Simulation summary

Within r²SCAN, a (111)-oriented cubic Sc6Si2C surface (Fm-3m, cubic) (15.0 Å slab) is found to have a density of states N(E) averaged over approximately EF ± 0.2 eV of 1.021 states/eV per atom.